DFT (r2SCAN) gives Zr₂TiN in Immm, orthorhombic a r2SCAN resistivity of a square wire of width 8 nm at 300 K of 29.4 μΩ-cm.
DFT (r2SCAN) predicts that Li₂PtGa in F4̄3m, cubic has a r2SCAN resistivity of a square wire of width 8 nm at 300 K of 21.7 μΩ-cm.